DFT results

With DFT (r2SCAN), we obtain for Bi2CdO6 (P-31m) a Voigt–Reuss–Hill shear modulus of 39.80 GPa, an E_VRH of 106.3 GPa, a second-order elastic constant C11 of 213.4 GPa, a second-order elastic constant C12 of 124.4 GPa and a second-order elastic constant C13 of 69.52 GPa. Calculations on GeC (R3m) with PET-OMat-S+D3(BJ) (machine-learned potential) yield a ΔHf of 0.33 eV atom⁻¹. With DFT (PBEsol), we obtain for chalcopyrite magnesium silicon arsenide a photon energy at which the absorption coefficient reaches 10 μm⁻¹ of 2.153 eV, an optical reflectance for 589 nm light of 40.42 %, a refractive index n (λ = 589 nm) of 4.464, a k at 589 nm of 0.338, a refractive index n (λ = 193 nm) of 1.267 and a k at 193 nm of 2.510. With DFT (r2SCAN), we obtain for MoRePAs3 (Cm) a volume of 16.2 Å3/atom. Calculations on Ga4PdCo2Ir (R-3m) with DFT (PBEsol) yield a theoretical band gap Eg of 0.00 eV. Calculations on orthorhombic tridymite (SiO2) (C2221) (-2% uniaxial strain along [100]) with DFT (PBEsol) yield a strain energy of 1.433 meV/atom and a uniaxial stress (tension positive) of -0.975 GPa. With hybrid DFT (HSE06), we obtain for Sr3BaO3 (Imm2) (+1% biaxial strain parallel to (001), zero out-of-plane strain) a mean nearest-neighbour (NN) spacing of 2.454 Å, a shortest Sr–neighbor distance in the first coordination shell of 2.411 Å and a largest Sr–ligand distance in the first coordination shell of 2.484 Å. With MACE-MPA-0 (machine-learned potential), we obtain for Pd2ZrSc3 (P4/mmm) a bulk modulus K of 85 GPa. Calculations on NbV4Co5 (P4/mmm) (on the lattice of NbV4Rh5) with BEEF-vdW yield a DOS within ~0.2 eV of EF of 1.507 states/eV per atom. With DFT (r2SCAN), we obtain for Ca3In3Sn2VO14 (P321) an optical reflectance for 589 nm light of 18.25 %, a refractive index n (λ = 193 nm) of 1.737 and a k at 193 nm of 0.850. With hybrid DFT (HSE06), we obtain for TiAl2MnO6 (R3) (remark: not the ground state) a Voigt–Reuss–Hill shear modulus of 104.5 GPa, an E_VRH of 270.0 GPa, a second-order elastic constant C11 of 402.8 GPa, a second-order elastic constant C12 of 182.8 GPa, a second-order elastic constant C13 of 113.1 GPa and a second-order elastic constant C33 of 339.8 GPa. Calculations on PPbF7 (P-1) with DFT (LDA) yield a volume of 11.6 Å3/atom.